## OH-functionalized Si(100)-(2×1) with one OH/H pair on each dimer, identically oriented throughout the row, reaction O-H* + BCl3 → O-BCl2* + HCl (first ligand exchange), simulation box cross-sectional area: 1.18 nm2
RPBE//r2SCAN+rVV10 results
remark: not checked against measurements
reactant E_ad (negative for exothermic adsorption): 0.11 eV
ΔE from infinitely separated reactants to infinitely separated products: -0.31 eV
ΔE_rxn from separated reactants to products still adsorbed on the surface: 0.04 eV
energy change on desorption of the product molecule (adsorbed → gas): -0.34 eV

## α-cristobalite SiO2(101) terminated by 4.9 non-geminal single silanol groups per nm², reaction O-AlMe2* + H → O-AlMe* + CH4 (ligand's removal by a hydrogen atom; following O-H* + AlMe3 → O-AlMe2* + CH4; the grafted Al is bonded to one O and one OH of the surface), slab model with a 1.63 nm² lateral cell
ωB97M-V//r2SCAN+rVV10 results
remark: not checked against measurements
pre-reaction adsorption energy, negative when bound: 0.05 eV
reaction energy after desorption of the gaseous product, relative to the separated reactants: -0.74 eV
reaction energy to the adsorbed product state, referenced to the separated reactants, before desorption: -0.95 eV
energy needed to release the adsorbed product into the gas phase: 0.21 eV